Compound, Space group, System, Functional, Remark, Result
clean α-Al₂O₃(0001), -, "F atom (in F4W; bonded to W, and to Al of the surface) of reacted WF6 (split into F4W (on Al and O) and 2 × F (on Al)), coverage 0.73 per nm²", PBEsol ΔSCF on r2SCAN+rVV10 geometries, not checked against measurements; other products may be lower, F 1s binding energy shift relative to F bonded to W in gas-phase WF₆ -1.99 eV
fluorite calcium fluoride, -, "vacancy on the fluorine sublattice, charge -1, atom: F with 4 Ca at 2.30 to 2.39 Å, 2.8 Å from the defect", HSE06 ΔSCF on r2SCAN geometries, "such values missed their lab check, which had only other elements", F 1s core-level shift relative to the perfect crystal -1.06 eV
zincblende Si₀.₅Ge₀.₅, -, "fluorine interstitial defect next to a hydrogen interstitial defect, an ordered alloy, charge 0, atom: F with 1 Si at 1.71 Å, part of the defect", r2SCAN ΔSCF, "such values missed their lab check, which had only other elements; one k-point can split like atoms by about 0.3 eV", F 1s core-level binding energy shift relative to interstitial F in charge state -1 1.38 eV; initial-state F 1s binding-energy shift with respect to the F interstitial with charge -1 1.09 eV; final-state contribution to the F 1s core-level shift relative to interstitial F in charge state -1 0.29 eV
Ir(111)-(2×2) with 0.25 ML of O in fcc sites, -, "F atom (bonded to Ir of the surface) of adsorbed atomic F, coverage 0.98 per nm²", RPBE ΔSCF on r2SCAN+rVV10 geometries, not checked against measurements, F 1s binding energy shift relative to F bonded to H in gas-phase HF (work function of the adsorbate-free surface added) -6.88 eV
4H-silicon carbide, -, "substitutional fluorine impurity at the carbon site next to a vacancy on the carbon sublattice, 4H polytype, charge +1, on the C site with 4 Si at 1.89 Å and the C site with 4 Si at 1.88 to 1.90 Å, atom: F with 1 Si at 1.64 Å, part of the defect", r2SCAN ΔSCF, "such values missed their lab check, which had only other elements", "F 1s BE shift referenced to the fluorine-on-carbon defect with charge +1 -0.85 eV; initial-state component of the F 1s XPS chemical shift, referenced to fluorine substituting for carbon in the +1 charge state -0.87 eV; core-hole screening contribution to the F 1s binding-energy shift with respect to substitutional F_C with charge +1 0.02 eV"
clean Si(100)-p(2×2) surface with asymmetric dimers, -, "F atom (bonded to Si; one of 2 alike) of intact adsorbed SiF2, coverage 0.85 per nm²", r2SCAN ΔSCF on r2SCAN+rVV10 geometries, not checked against measurements, "F 1s binding energy shift relative to F bonded to Si in gas-phase SiF₂ -2.21 eV; F 1s binding-energy shift excluding final-state relaxation, relative to F bound to Si in gaseous SiF₂ -0.06 eV; final-state relaxation contribution to the F 1s chemical shift from fluorine bonded to silicon in the free SiF₂ molecule -2.15 eV"
uncovered (111) face of CoSi₂ with a terminal silicon–cobalt–silicon trilayer, -, "F atom (bonded to Si of the surface; one of 2 alike) of reacted F2 (split into 2 × F (on Si)), coverage 0.91 per nm²", r2SCAN ΔSCF on r2SCAN+rVV10 geometries, not checked against measurements; other products may be lower, "F 1s BE shift vs. F bound to F in F₂(g), with the adsorbate-free surface's work function added -6.67 eV; F 1s core-level shift in the initial-state approximation (referenced to F bonded to F in gas-phase F₂, with the pre-adsorption work function added) -2.71 eV; core-hole screening component of the F 1s XPS shift relative to F-bonded F in gaseous F₂ after adding the work function of the surface without the adsorbate -3.96 eV"
a-HfO₂ functionalized with OH at 6.7 groups/nm², -, "F atom (bonded to Hf of the surface; accepting an H bond from O) of reacted F2 (split into 2 × F (on Hf)), coverage 0.84 per nm²", HSE06 ΔSCF on r2SCAN+rVV10 geometries, "not checked against measurements; one small patch, and a learned potential made the glass; other products may be lower", F 1s binding energy shift relative to F bonded to F in gas-phase F₂ -7.55 eV
β-Si3N4(0001) with 6.0 F and 6.0 NH per nm², -, "F atom (bonded to Si of the surface) of reacted F2 (split into F (on N) and F (on Si)), coverage 0.67 per nm²", r2SCAN ΔSCF on r2SCAN+rVV10 geometries, not checked against measurements; other products may be lower, F 1s binding energy shift relative to F bonded to F in gas-phase F₂ -5.33 eV; initial-state term of ΔEB(F 1s) relative to F bonded to F in gaseous F₂ -3.56 eV; F 1s binding-energy shift due to final-state effects (relative to F bonded to F in F₂ gas) -1.77 eV
monoclinic ZrO2, P21/c, "interstitial F next to interstitial H, charge 0, atom: F with 3 Zr at 2.14 to 2.42 Å and 6 O at 2.27 to 2.63 Å, part of the defect", PBEsol ΔSCF on r2SCAN geometries, "such values missed their lab check, which had only other elements", F 1s BE shift referenced to the fluorine-on-oxygen defect with charge +1 -1.57 eV
pristine W(110), -, "F atom (in F3Si; bonded to Si, and to W of the surface; one of 2 alike) of reacted SiF4 (split into F3Si (on W) and F (on W)), coverage 0.88 per nm²", PBEsol ΔSCF on r2SCAN+rVV10 geometries, not checked against measurements; other products may be lower, F 1s binding energy shift relative to F bonded to Si in gas-phase SiF₄ (work function of the adsorbate-free surface added) -3.83 eV
"dried amorphous SiO₂ substrate with exposed, strained silicon sites and 1.4 × 10¹⁴ free OH groups per cm²", -, "F atom (in CF2; bonded to C; one of 2 alike) of reacted CF2 (inserted into a surface Si-O bond), coverage 0.69 per nm²", PBEsol ΔSCF on r2SCAN+rVV10 geometries, "not checked against measurements; one small patch, and a learned potential made the glass; the surface is metastable, as it has a lower form; other products may be lower", F 1s binding energy shift relative to F bonded to C in gas-phase CF₂ -2.72 eV
pristine Cu(111), -, "F atom (bonded to Mo; F-Mo 1.83 Å; one of 2 alike) of intact adsorbed MoF6, coverage 1.14 per nm²", PBEsol ΔSCF on r2SCAN+rVV10 geometries, "not checked against measurements; a charge-transfer final state, so the main line may lie higher", F 1s binding energy shift relative to F bonded to Mo in gas-phase MoF₆ (work function of the adsorbate-free surface added) -4.46 eV
bare Rh(111), -, "F atom (bonded to C; F-C 1.38 Å; one of 2 alike) of intact adsorbed hexafluorobutadiene, coverage 1.01 per nm²", r2SCAN ΔSCF on r2SCAN+rVV10 geometries, not checked against measurements, "F 1s CLS w.r.t. C-bound F in C₄F₆(g) (heavy-neighbour distance 1.35 Å, adsorbate-free surface WF added) -3.96 eV; initial-state part of the F 1s shift (relative to F bonded to C in gaseous C4F6, 1.35 Å from its heavy neighbour, after adding the adsorbate-free surface's work function) -0.98 eV; final-state (screening) part of the F 1s shift (relative to F bonded to C in gaseous C4F6, 1.35 Å from its heavy neighbour, after adding the adsorbate-free surface's work function) -2.98 eV"
pristine Ru(0001), -, "F atom (bonded to C; F-C 1.38 Å; one of 2 alike) of intact adsorbed hexafluorobutadiene, coverage 0.99 per nm²", PBEsol ΔSCF on r2SCAN+rVV10 geometries, not checked against measurements, "F 1s CLS w.r.t. C-bound F in C₄F₆(g) (heavy-neighbour distance 1.35 Å, adsorbate-free surface WF added) -3.45 eV"
rutile germanium oxide, "P4₂/mnm, #136", "substitutional fluorine impurity at the oxygen site next to a vacancy on the oxygen sublattice, charge +1, atom: F with 3 Ge at 1.87 to 2.09 Å, part of the defect", r2SCAN ΔSCF, "such values missed their lab check, which had only other elements", "F 1s BE shift referenced to the fluorine-on-oxygen defect with charge +1 -0.54 eV; initial-state component of the F 1s XPS chemical shift, referenced to fluorine substituting for oxygen in the +1 charge state -0.40 eV; core-hole screening contribution to the F 1s binding-energy shift with respect to substitutional F_O with charge +1 -0.14 eV"